Computed values

With r²SCAN+rVV10, we obtain for SnBr2 (stannous bromide) (P42/mnm) a fraction of tin s states at the valence band edge of 35 %.